1. H-covered Co(0001) at a coverage of 6.3 H atoms/nm², starting from the clean surface, 0.63 nm^2 surface supercell: r²SCAN+rVV10 (remark: from a provisional projection) mean H-Co ICOHP (added H bonded to 3 Co, in an hcp hollow) -1.41 eV, mean H-Co bond order ICOBI (added H bonded to 3 Co, in an hcp hollow) 0.20